Simulation summary

Within RPBE, a single V adatom on θ-TaN(0001) where NH fills every position of the next N (remark: the same calculation in r2SCAN+rVV10 missed its lab check on metal adatoms; an idealized termination) is found to have an adsorption energy from the free atom (negative if bound) of -3.585 eV.

Within PBEsol, a single Mo adatom on Al(111) with In in a quarter of its top layer (remark: the same calculation in r2SCAN+rVV10 missed its lab check on metal adatoms; a lower site may have been missed; the adatom is metastable, as it's lower once it enters or rearranges the surface; functionals disagree on its spin; the added element's arrangement is assumed) is found to have an adsorption energy from the free atom (negative if bound) of -4.610 eV.